{"compound": "O atom adsorbed on the Ni(111) surface", "method": "rev-vdW-DF2", "closest O(ads)–Ni(surf) contact [Å]": 1.82}